DFT results

| Compound | Symmetry | Case | Method | Remark | Workfunction [eV] | experimental value |
|---|---|---|---|---|---|---|
| C11b NbSi2 | I4/mmm | (100) surface, 8.2 Å film | DFT (r2SCAN) | - | 4.48 | NbSi2 (P6222): work function 4.19 eV (298 K) |
| rock salt lead(II) telluride(110) slab | Fm-3m | 7.0 Å thick film | revPBE | - | 4.34 | PbTe (cubic, Fm-3m): work function 5 eV (298 K) |
| ZrLiSiAs(100) slab | P4/nmm | 7.3 Å thick film | DFT (r2SCAN) | - | 3.96 | - |
| beta-nickel hydride(001) slab | - | 9.2 Å thick film | DFT (LDA) | - | 5.24 | - |
| ReSSe | P-3m1 | ultrathin sheet, 1 monolayer | optB88-vdW | doubtful | 4.58 | - |
| Ti<sub>3</sub>CuAl<sub>2</sub>(001) slab | P2/m | 13.6 Å thick film | DFT-PBEsol | - | 4.22 | - |
| metallic lead (Pb) | - | (0001) slab, ≈15-Å-thick layer | DFT-PBEsol | - | 3.63 | - |
| vanadium dioxide(B) | - | (001) surface, 12.3 Å thick film | r2SCAN+D3(BJ)-ATM | - | 5.06 | VO2 (P21/c): work function 4.81 eV |
| TaS2 | - | Nb substituting for Ta in a sheet, 14.3% Nb | DFT-PBEsol | - | 5.21 | - |
| AlCu(100) slab | C2/m | 4.3 Å thick film | DFT-PBE | - | 4.41 | - |
| MoReS<sub>4</sub> | C2/m | ultrathin sheet, layer count 2 | DFT (LDA) | - | 4.53 | - |
| TaVRu<sub>2</sub>(110) slab | P4/mmm | 4.1 Å thick film | DFT-PBEsol | - | 4.55 | - |
| BaMg<sub>2</sub> | - | (10-10) slab, ≈11 Å thick, Mg → In substitution at the outermost Mg sites | DFT (r2SCAN) | - | 2.41 | - |
| HfTiN(100) slab | Cmmm | 3.5 Å thick film | revPBE | - | 3.10 | - |
| Fe<sub>2</sub>PtNi(110) slab | Pmmm | 6.4 Å thick film | WC | - | 5.01 | - |
| HfNbO4 | I4_1/a | (001) surface plane, 7.8 Å film | WC | - | 3.68 | - |